* TiNb4In (space group Amm2): PET-OMat-S (machine-learned potential) VRH shear modulus G 32.37 GPa, Hill Young's modulus EH 90.22 GPa, ω_max(Γ) of the simulation cell 226.7 cm^-1, VRH Poisson's ratio 0.394, polycrystalline longitudinal sound velocity 4.829 km/s, transverse wave speed cT in a polycrystalline solid 2.022 km/s
* Hf3Zr3Ge2N (space group P31m), m/n superlattice, m = 1, n = 1: r²SCAN+rVV10 DOS near EF (about ±0.4 eV) 0.710 states/eV per atom
* RuPt4Au (space group Amm2): PET-OMat-S (machine-learned potential) incompressibility 221 GPa
* TaCo4Cu (space group F-43m): r2SCAN spectral reflectance at 589 nm 57.71 %, refractive index at 589 nm 3.174, k at 589 nm 3.549, refractive index at 193 nm 1.081, k at 193 nm 2.303